Simulation summary

VO[BO2(OH)2] (P-1); r2SCAN+U+rVV10; bulk modulus: 40 GPa
Ti6NiPd (Pm-3); r2SCAN meta-GGA; bulk modulus: 138 GPa
Sc3BiAs (Pnma); r2SCAN meta-GGA; bulk modulus: 78 GPa
Hf3ZrO8 (C2/c); r2SCAN meta-GGA; bulk modulus: 193 GPa